Calculated properties

Within PBE, Sc2TaNbAuAg (space group #8) (1 + 1 superlattice) is found to have a Nb–neighbour distance averaged over the 12 closest atoms of 3.005 Å and a Ta–neighbour distance averaged over the 12 closest atoms of 3.004 Å.